{"compound": "near-interfacial oxygen vacancy in the Al2O3/Al0.25Ga0.75N(0001) system", "system": "amorphous Al2O3 on Al0.25Ga0.75N(000-1) (N face), interface no. 2, 4.7 Å from the interface into the Al2O3, site with 3 Al nearest neighbours", "method": "hybrid DFT (HSE06)", "remark": "one site in one model; shallow levels aren't counted; a lower structure may be missing", "preferred charge state in the p-type limit (Fermi level at the Al0.25Ga0.75N VBM) [e]": 2, "q(EF = E_CBM), Al0.25Ga0.75N [e]": 0.00}